Computed values

compound	symmetry	system	theory	result
NaTi2NbS6	P-31m	-	r2SCAN+rVV10	magnetization M 0.00 Bohr magnetons per atom
BaCoIO6	P312	-	r2SCAN meta-GGA	magnetization M 0.00 Bohr magnetons per atom
KMgCl3	P4/mbm	-	r2SCAN+rVV10	formation enthalpy -2.28 eV per atom
BiInSe	R-3m	-	HSE06 hybrid DFT	calculated bandgap energy 0.00 eV
Sc2TaMoC4	P63/mmc	-	anisotropic Eliashberg theory in PBEsol	anisotropic Eliashberg Tc 14.0 K
KSnCl3	R3c	-	r2SCAN+rVV10	atomic volume 32.5 Å3/atom
Ba3MgTe2F4	I-4m2	-	r2SCAN meta-GGA	calculated Kane energy at the minimum direct band gap 0.00 eV
antimony oxybromide	P21	-	r2SCAN+rVV10	magnetization M 0.00 Bohr magnetons per atom
NaScTe2	R-3m	temperature: 600, bands: hse06, carriers: electrons, doping: 19	derived from strained cells' stresses (r2SCAN+rVV10)	compressional wave speed cL 3.8 km s⁻¹
LiBi3O4I2	Amm2	-	r2SCAN meta-GGA	atomic volume 21.1 Å3/atom
BeWN2	P63mc	-	HSE06 hybrid DFT	calculated Eg^dir 2.02 eV
KOCN	R3m	window: 120 400	DFT-LDA	position of the strongest Raman peak between 120 and 400 cm⁻¹ 136 cm^-1; Raman scattering efficiency of the strongest peak in the 120–400 cm⁻¹ range 217.2 10⁻⁹ per cm and steradian; total Raman scattering efficiency in the 120–400 cm⁻¹ range (excluding LO modes) 248.1 10⁻⁹ per cm and steradian; contribution of the strongest Raman mode between 120 and 400 cm⁻¹ to the total peak area above 50 cm⁻¹ (without longitudinal optical modes) 70 %; frequency of the highest optical mode at q = 0 neglecting LO–TO splitting 2239 cm^-1
BePdF4	I-4	temperature: 300	Boltzmann equation in PET-MAD, on a structure that the potential relaxed and DFT didn't	κC/(κP + κC) at room temperature (phonon BTE, ML potential) 2 %; 4ph share of the total scattering rate of heat-carrying phonons at room temperature (phonon BTE with an ML potential) 8 %; κ-weighted median phonon MFP (MLIP, BTE, 300 K) 28.6 nm
CsScBrCl2	Cmcm	-	r2SCAN+rVV10, for the best-conducting or the mean polarisation	interband onset energy (interband ε₂ = 1, best-conducting or average polarisation) 0.37 eV; lowest plasmon energy for the electric field along the most conductive direction or averaged over directions 1.88 eV
CaMgAl	Imma	wavelength: 300, thickness: 10	DFT (PBEsol)	C* (CIE L*C*h) 6; solar absorptance of a flat surface 29 %; T_vis (10 nm film) 34 %; width of the spectral range with hyperbolic behavior 0.00 eV
LaCdI5	C2/m	-	a calculation of effective masses (r2SCAN on HSE06+D3's structure, without spin-orbit coupling)	absolute VBM offset between spin channels 0.00 eV